First-principles data

We ran HSE06@PBE on PbZnS2 in P3m1, no. 156 and found that its calculated minimum direct band gap is 2.321 eV.